Calculated properties

Formula	Space group	System	Method	Remark	Result
Zn5S2Se3	R-3m	-	PBEsol	-	lowest ω_opt(Γ) (< 0 if imaginary) -66.75 cm⁻¹
TaNb2Mo2Rh	I4mm	-	r2SCAN	-	lowest ω_opt(Γ) (< 0 if imaginary) 70.58 cm⁻¹
Mn2FeGa	F-43m	-1% biaxial strain in the (001) plane	PBEsol	doubtful	lowest ω_opt(Γ) (< 0 if imaginary) 198.0 cm⁻¹
YScCu	I4mm	-	PBEsol	-	lowest ω_opt(Γ) (< 0 if imaginary) 112.8 cm⁻¹
TiAg2	Cmmm	-	PBEsol	-	lowest ω_opt(Γ) (< 0 if imaginary) 94.74 cm⁻¹
BaSi2	P6/mmm	-	PBEsol	-	lowest ω_opt(Γ) (< 0 if imaginary) -84.08 cm⁻¹
WC	Cmcm	-	PBEsol	-	lowest ω_opt(Γ) (< 0 if imaginary) 101.1 cm⁻¹
Al7N2P5	R3m	-	r2SCAN	-	lowest ω_opt(Γ) (< 0 if imaginary) 60.72 cm⁻¹
MgV2O6	C2/m	at 4 GPa	r2SCAN	-	lowest ω_opt(Γ) (< 0 if imaginary) 181.6 cm⁻¹; lattice thermal conductivity (κxx + κyy + κzz)/3 at 300 K 6.376 W/(m K); isotopically pure lattice thermal conductivity κ_pure at 300 K, averaged over x, y and z 6.395 W/(m K)
TaAl	Cmcm	-	PBEsol	-	lowest ω_opt(Γ) (< 0 if imaginary) 55.60 cm⁻¹
SrCdO2	P3121	-	PBEsol	-	lowest ω_opt(Γ) (< 0 if imaginary) 23.52 cm⁻¹; average high-frequency dielectric constant 4.424; isotropically averaged refractive index n(λ → ∞) 2.103
Hf2AlN MAX phase	-	-	MACE-MPA-0 (machine-learned potential)	-	lowest ω_opt(Γ) (< 0 if imaginary) 51.69 cm⁻¹